Computed values

Calculations on Sc4BS3 (Cmmm) with r2SCAN yield an elastic stiffness C44 of 65.3 GPa, an elastic stiffness C55 of 95.6 GPa and an elastic stiffness C66 of 66.8 GPa.
With r2SCAN, we obtain for Tl2SiF6 (Fm-3m) a band gap pressure coefficient of -55.4 meV/GPa, a calculated volumetric deformation potential of the energy gap of 1.42 eV, a calculated direct band gap deformation potential ∂Eg,dir/∂ln V of 1.42 eV and a B of 25.7 GPa.
With r2SCAN, we obtain for Hf2V2O8(SO4) (Cc) an electron band mass of 2.00 m0.
With r2SCAN, we obtain for the Ti-V-Co-Al compound TiVCoAl (F-43m) a 3p orbital population per Al atom (occupied states) of 2.7 and a centroid of the occupied Al 3p PDOS (E_VBM = 0) of -2.92 eV.